First-principles data

[BEEF-vdW on rev-vdW-DF2 geometries] Cu(100) (clean surface), ordered monolayer of the phosphonic acid C18H39O3P (R-PO(OH)2 → RPO3H* + ½ H2, R = octadecyl), grafting density 5.26 molecules/nm², 2 per simulation cell (remark: this kind of calculation missed its lab check; such changes were mostly too negative; a proton has passed between the heads, so the equation gives their average form): work function shift ΔΦ on coating = -0.70 eV
[BEEF-vdW on rev-vdW-DF2 geometries] bare W(110), ordered monolayer of the thiol C11H22S (R-SH → RS* + ½ H2, R = undec-10-enyl), 4.72 molecules per nm², 1 per cell (remark: this kind of calculation missed its lab check; such changes were mostly too negative): work function shift ΔΦ on coating = -1.78 eV
[optB88-vdW on rev-vdW-DF2 geometries] bare α-Al2O3(0001), ordered monolayer of the phosphonic acid C10H6F17O3P (R-PO(OH)2 → RPO3H* + H*, R = 1H,1H,2H,2H-perfluorodecyl, H* on a surface anion), 3.41 molecules per nm², 2 per cell (remark: this kind of calculation missed its lab check; such changes were mostly too negative; protons moved, so the layer isn't quite the equation's product; includes a rearrangement of the surface): vacuum level shift ΔE_vac on coating, excluding band bending = 1.50 eV
[optB88-vdW on rev-vdW-DF2 geometries] bare Mo(110), ordered monolayer of the amine C4H11N (R-NH2 → RNH2*, R = butyl), 4.77 molecules per nm², 1 per cell (remark: this kind of calculation missed its lab check; such changes were mostly too negative; noisy by about 0.05 eV): work function shift ΔΦ on coating = -2.64 eV
[BEEF-vdW on rev-vdW-DF2 geometries] bare monoclinic WO3(001), ordered monolayer of the phosphonic acid C11H25O4P (R-PO(OH)2 → RPO3H* + H*, R = 11-hydroxyundecyl, H* on a surface anion), 1.84 molecules per nm², 1 per cell (remark: this kind of calculation missed its lab check; such changes were mostly too negative; protons moved, so the layer isn't quite the equation's product): vacuum level shift ΔE_vac on coating, excluding band bending = -0.71 eV
[optB88-vdW on rev-vdW-DF2 geometries] Co(0001) (clean surface), ordered monolayer of the phosphonic acid C11H23O3P (R-PO(OH)2 → RPO3H* + ½ H2, R = undec-10-enyl), grafting density 4.76 molecules/nm², 1 per simulation cell (remark: this kind of calculation missed its lab check; such changes were mostly too negative; noisy by about 0.05 eV): work function shift ΔΦ on coating = -1.29 eV
[r2SCAN+rVV10 on rev-vdW-DF2 geometries] bare anatase TiO2(101), ordered monolayer of the alcohol C4H10O (R-OH → RO* + H*, R = butyl, H* on a surface anion), 3.45 molecules per nm², 2 per cell (remark: this kind of calculation missed its lab check; such changes were mostly too negative; protons moved, so the layer isn't quite the equation's product): vacuum level shift ΔE_vac on coating, excluding band bending = -1.75 eV
[BEEF-vdW on rev-vdW-DF2 geometries] bare monoclinic HfO2(-111), ordered monolayer of the carboxylic acid C5H10O2 (R-COOH → RCOO* + H*, R = butyl, H* on a surface anion), 2.29 molecules per nm², 1 per cell (remark: this kind of calculation missed its lab check; such changes were mostly too negative): vacuum level shift ΔE_vac on coating, excluding band bending = -1.45 eV